Computed values

GaAlCdSe2Te2 (space group C2, no. 5) by DFT-PBEsol => harmonic mean of the directional hole effective masses 0.259 m0, VRH shear modulus G 18.44 GPa, Young's modulus E in the Hill approximation 46.79 GPa, ν_VRH 0.269, polycrystalline longitudinal elastic wave velocity v_l 3.355 km/s
Hg2CdS3 (space group Cmc21, no. 36) by AM05 => harmonic mean of the directional hole effective masses 0.151 m0
ordered CuAl0.5In0.5Se0.5S0.5Te (space group P1, no. 1) by hybrid DFT (HSE06) => harmonic mean of the directional hole effective masses 0.304 m0, energy of mixing ΔE_mix (reference states: Cu2Al2SeSTe2 and Cu2In2SeSTe2, both in space group C2) 1.808 meV atom⁻¹
half-Heusler NbIrGe (space group F-43m) by WC (remark: doubtful) => harmonic mean of the directional hole effective masses 0.668 m0
BiLaCs2Te4 (space group P2/m, no. 10) by r²SCAN+D4 => harmonic mean of the directional hole effective masses 0.623 m0
YAcNa2Se4 (space group P2/m, no. 10) by DFT-PBEsol => harmonic mean of the directional hole effective masses 0.512 m0, VRH shear modulus G 22.19 GPa, Young's modulus E in the Hill approximation 55.40 GPa, ν_VRH 0.248, polycrystalline longitudinal elastic wave velocity v_l 3.589 km/s
ordered Rb0.5Na0.5ZnAs (space group P-3m1, no. 164) by DFT (r2SCAN) => harmonic mean of the directional hole effective masses 0.141 m0
BiK3F6 (space group R3, no. 146) by DFT (LDA) (remark: doubtful) => harmonic mean of the directional hole effective masses 5.477 m0
Sr3Ba3S2Se4 (space group Cm, no. 8) by MGGAC => harmonic mean of the directional hole effective masses 0.651 m0
ZnPb3S3Te (space group R3m, no. 160) by DFT-PBEsol => harmonic mean of the directional hole effective masses 0.399 m0, VRH shear modulus G 13.68 GPa, Young's modulus E in the Hill approximation 36.54 GPa, c11 75.65 GPa, c12 48.96 GPa
PbSi4C5 (space group Imm2) by AK13 => harmonic mean of the directional hole effective masses 0.750 m0
InSeS (space group P21/c, no. 14) by DFT (r2SCAN) => harmonic mean of the directional hole effective masses 0.972 m0
Pt2P3N (space group P21, no. 4) by DFT-PBEsol (remark: doubtful: the gap is so narrow that the bands may be inverted) => harmonic mean of the directional hole effective masses 0.239 m0
ordered Hg0.25Mg0.5Zn0.25Se0.25Te0.75 (space group Amm2, no. 38) by DFT-PBEsol => harmonic mean of the directional hole effective masses 0.222 m0, VRH shear modulus G 14.61 GPa, Young's modulus E in the Hill approximation 39.22 GPa, maximum phonon frequency at Γ (simulation cell) 281.0 cm-1, energy of mixing ΔE_mix (reference states: HgZn3SeTe3 and HgMg3SeTe3, both in space group Amm2) 26.14 meV atom⁻¹, ν_VRH 0.342
InAgSTe (space group Cc, no. 9) by DFT (r2SCAN) => harmonic mean of the directional hole effective masses 0.230 m0
BaMgS2 (space group Pnma) by PBEsol+D3 => harmonic mean of the directional hole effective masses 0.719 m0